DFT results

C (space group Fd-3m), substitutional Re atom, charge 0, spin 1/2, about D2d symmetry, nucleus: C with 4 C at 1.52 to 1.54 Å, 5.06 Å from the atom with the most spin, mean of 4 alike by r2SCAN on HSE06 geometries => atomic spin population (Voronoi partitioning) 0.002 electrons